Calculated properties

## hydroxylated anatase TiO2(001), with 4.7 terminal OH per nm², Ti atom (in C4H11O3Ti; bonded to 3 O, and to 2 O of the surface) of the adsorbed product of the step O-Ti(OEt)3* + H2O → O-Ti(OH)(OEt)2* + EtOH (earlier: Ti(OEt)4 monomer binds at O-H and loses OEt as EtOH), coverage 0.78 per nm²
PBEsol ΔSCF on r2SCAN+rVV10 geometries results
remark: its lab check passed, but had no case like this; the real surface's full reconstruction is left out; the product may have lower forms; less sure for a transition metal in a compound
XPS chemical shift of Ti 2p3/2 from the substrate component: -0.59 eV